Y-doped cubic SrTiO3 (Pm-3m) with 12.5% of the Sr sites substituted (2.1×10²¹ cm⁻³), periodic array of neutral dopants, at the undoped r2SCAN lattice, no spin-orbit coupling by HSE06 on r²SCAN geometries (remark: not checked against measurements; forms that distort the whole host were lower) → free electrons per dopant 1
Cl-doped cubic SrTiO3 (Pm-3m) with 4.17% of the O sites substituted (2.1×10²¹ cm⁻³), periodic array of neutral dopants, at the undoped r2SCAN lattice, no spin-orbit coupling by LAK on r²SCAN geometries (remark: not checked against measurements; forms that distort the whole host were lower) → free electrons per dopant 1
wurtzite CdSe, space group P6₃mc (No. 186), doped with Cl at 2.78% of the Se sites (4.9×10^20 cm^-3), periodic array of neutral dopants, at the undoped r2SCAN+rVV10 lattice, no spin-orbit coupling by HSE06 on r²SCAN geometries (remark: not checked against measurements) → free electrons per dopant 1, calculated forbidden energy gap of the dopant-free host 1.556 eV
vanadium-doped R3m InGaZnO4 with a dopant concentration of 1.4×10²¹ cm⁻³ (11.1% of the zinc sites), crystal with Ga and Zn in separate layers, periodic array of neutral dopants, at the undoped r2SCAN lattice, no spin-orbit coupling by HSE06 on r²SCAN geometries (remark: not checked against measurements; one dopant per cell can't show mixed charge states) → free electrons per dopant 1
2H-CdS (P6₃mc) doped with Ga at 6.25% of the Cd sites (1.2×10²¹ Ga per cm³), periodic array of neutral dopants, at the undoped r2SCAN+rVV10 lattice, no spin-orbit coupling by r2SCAN meta-GGA (remark: not checked against measurements) → free electrons per dopant 1
F-43m AlP host with germanium incorporated at 1.56% of the aluminum lattice positions (3.8×10²⁰ cm⁻³), periodic array of neutral dopants, at the undoped r2SCAN lattice, no spin-orbit coupling by LAK on r²SCAN geometries (remark: not checked against measurements; one dopant per cell can't show mixed charge states; dopant states pin the Fermi level, so the carrier count is an estimate) → free electrons per dopant 0.36
cubic ZnS (F-43m) with Al at 1.56% of the Zn positions and a dopant density of 4.0 × 10²⁰ /cm³, periodic array of neutral dopants, at the undoped r2SCAN lattice, no spin-orbit coupling by TASK on r²SCAN geometries (remark: not checked against measurements) → free electrons per dopant 1
F-43m AlP host with silicon incorporated at 1.56% of the aluminum lattice positions (3.8×10²⁰ cm⁻³), periodic array of neutral dopants, at the undoped r2SCAN lattice, no spin-orbit coupling by TASK on r²SCAN geometries (remark: not checked against measurements) → free electrons per dopant 1
BAs (F-43m) with 6.25% of the As atoms replaced by Se (2.3×10²¹ cm⁻³), periodic array of neutral dopants, at the undoped r2SCAN lattice, no spin-orbit coupling by HSE06 on r²SCAN geometries (remark: not checked against measurements) → free electrons per dopant 1, calculated forbidden energy gap of the dopant-free host 1.820 eV
F-43m GaP host with tin incorporated at 1.56% of the gallium lattice positions (3.9×10²⁰ cm⁻³), periodic array of neutral dopants, at the undoped r2SCAN lattice, no spin-orbit coupling by LAK on r²SCAN geometries (remark: not checked against measurements; one dopant per cell can't show mixed charge states) → free electrons per dopant 1
cubic SrTiO3 (Pm-3m) with Nb on 12.5% of the Ti sites (2.1×10²¹ cm⁻³), periodic array of neutral dopants, at the undoped r2SCAN lattice, no spin-orbit coupling by TASK on r²SCAN geometries (remark: not checked against measurements; forms that distort the whole host were lower) → free electrons per dopant 1
Sb-doped 4H-SiC (P6₃mc, 0.781% of C sites substituted, 3.8×10²⁰ cm⁻³), periodic array of neutral dopants, site beside 4 Si (hexagonal), at the undoped r2SCAN lattice, site symmetry 3m, no spin-orbit coupling by r2SCAN meta-GGA (remark: not checked against measurements; another form is close in energy, and other methods may prefer it; one dopant per cell can't show mixed charge states) → free electrons per dopant 1